## Al2IrRh in P4/mmm, no. 123
DFT-r2SCAN results
mean Bader basin volume (Rh): 21.0 Å³
mean Bader basin volume (Ir): 23.2 Å³
mean Bader basin volume (Al): 4.5 Å³